DFT results

PBEsol+DMFT at 600 K gives orthorhombic LiMo₂O₄ (Imma) a relative contribution of one type of magnetic ion to the states at the poorer band edge (DMFT) of 0.00 %.